1. BiTeO₄ [P1], Se substituting for Te (3-fold site), 1 in 8: DFT (r2SCAN) substitution energy 1.1 eV
2. La₆YS₈ [I4/mmm], neutral Y-on-La antisite, 30-atom cell, from the pure elements: r²SCAN+D3(BJ)-ATM formation energy 0.4 eV
3. KAu₃Sn₃(010) slab [Pmmn], 11.5 Å film: r²SCAN+SOC WF 4.1 eV
4. Ag₅Bi₂O₆ [P3̄1m], Mn substituting for Ag (3-fold site), 1 in 15: MS1 (remark: doubtful: it includes the strain energy of another functional's geometry) substitution energy -3.1 eV
5. ordered Ta₀.₅Nb₂.₅Ir [P4̄m2], Zr substituting for Nb (site 2 of 2), 1 in 20: DFT (r2SCAN) unit-cell edge length a 5.150 Å, cell parameter along the c axis 5.174 Å, mean distance between the dopant and its 14 nearest neighbours 3.019 Å, per-atom volume change ΔV/V0 0.585 %
6. Ca8As5P [I-4]: TM D(E) averaged from about 0.4 eV below to about 0.4 eV above EF 0.673 states/eV per atom
7. Hf₂PtS₄Se₂ [P3m1], neutral S vacancy (site 4 of 4), 36-atom cell, from the pure elements: vdW-DF2 (remark: doubtful: it includes the strain energy of another functional's geometry) formation energy 4.3 eV
8. hexagonal NbB₂, Al substituting for B, 12.5% Al: r²SCAN+SOC D(E) averaged from about 0.4 eV below to about 0.4 eV above EF 0.331 states/eV per atom
9. tetragonal YTaO₄ [I4₁/a]: hybrid DFT (HSE06) calculated E_gap 6.1 eV [experiment: YTaO4 (phase not stated): optical gap = 5.0 eV (luminescence excitation spectrum)]
10. Au₅Ag₇ [Pmm2], neutral Ag vacancy (site 2 of 5), 36-atom cell, Ag-rich: hybrid DFT (HSE06) (remark: doubtful: it includes the strain energy of another functional's geometry) formation energy 0.9 eV
11. KBS₂ [R3̄c]: DFT (r2SCAN) E_f -1.0 eV atom⁻¹
12. CaZrO3 [R-3]: HSE12s calculated E_gap 6.9 eV
13. CuBi [Pmma], 2D form, 2 layers: rVV10 calculated E_gap 0.0 eV [experiment: bulk CuBi (NiAs type, P63/mmc): band gap = 0 eV (a metal, no gap)]
14. K₅AuCl₄(010) slab [C2/m], 4.4 Å film: hybrid DFT (HSE06) ionisation energy 5.3 eV
15. TaNb2Mo3 [Cmmm], (010) surface, 4.6 Å film: DFT (r2SCAN) D(E) averaged from about 0.2 eV below to about 0.2 eV above EF 1.225 states/eV per atom
16. PbN3Br [Pnma], C substituting for N (site 3 of 3), 1 in 24: hybrid DFT (HSE06) (remark: doubtful: it includes the strain energy of another functional's geometry) substitution energy 2.4 eV